crystal, space group, case, theory, net magnetic moment [μB/atom]
InNi2U2, "P4/mbm, No. 127", biaxially strained by +2.4% in the (001) plane, HSE06, 0.86
GdLa2O4Cl, P4/mmm, -, HSE12s, 0.88
AgCuPd6Fe2, "Cm, No. 8", -, r²SCAN, 0.77
Pd5Fe3, "P4/mmm, No. 123", under uniaxial strain of -2.4% in the [100] direction, r²SCAN, 1.38